formula & space group & method & result \\
\hline
K3AlSe3 & P2_1/c & r²SCAN+rVV10 & mean Bader charge (K) 0.80 e; mean Bader charge (Al) 2.21 e; mean Bader charge (Se) -1.54 e \\
Lu(SeO3)Cl & Pnma & r²SCAN & mean Bader charge (Lu) 2.27 e; mean Bader charge (Se) 2.14 e; mean Bader charge (Cl) -0.77 e; mean Bader charge (O) -1.22 e \\
CaAgHgBr5 & C2/c & r²SCAN+rVV10 & mean Bader charge (Ag) 0.51 e; mean Bader charge (Ca) 1.56 e; mean Bader charge (Hg) 0.73 e; mean Bader charge (Br) -0.56 e \\
La2Rh2Au & P4/mbm & r²SCAN & mean Bader charge (La) 1.42 e; mean Bader charge (Rh) -0.96 e; mean Bader charge (Au) -0.91 e \\
Sc3Pd2Zn3 & P-62m & r²SCAN & mean Bader charge (Sc) 1.57 e; mean Bader charge (Pd) -1.57 e; mean Bader charge (Zn) -0.52 e \\
VIr5Al4 & P4/mmm & r²SCAN & mean Bader charge (V) 1.29 e; mean Bader charge (Ir) -2.09 e; mean Bader charge (Al) 2.29 e \\
MoPd2Si3 & Pmc2_1 & r²SCAN & mean Bader charge (Mo) 0.28 e; mean Bader charge (Pd) -0.67 e; mean Bader charge (Si) 0.35 e \\
C26H32N10NiS2 & P-1 & r²SCAN+rVV10 & mean Bader charge (Ni) 1.32 e; mean Bader charge (C) 0.35 e; mean Bader charge (N) -1.34 e; mean Bader charge (H) 0.08 e; mean Bader charge (S) 0.11 e \\
SrYPt2P2 & P-3m1 & r²SCAN & mean Bader charge (Sr) 1.45 e; mean Bader charge (Y) 1.90 e; mean Bader charge (Pt) -1.00 e; mean Bader charge (P) -0.68 e \\
AuSn & Fddd & r²SCAN & mean Bader charge (Au) -0.74 e; mean Bader charge (Sn) 0.74 e \\
Na2BaPuCl8 & P2/m & r²SCAN+U & mean Bader charge (Na) 0.90 e; mean Bader charge (Ba) 1.64 e; mean Bader charge (Pu) 2.31 e; mean Bader charge (Cl) -0.72 e \\
FeSn3Te & Pm-3m & r²SCAN+rVV10 & mean Bader charge (Fe) -0.41 e; mean Bader charge (Sn) 0.43 e; mean Bader charge (Te) -0.89 e \\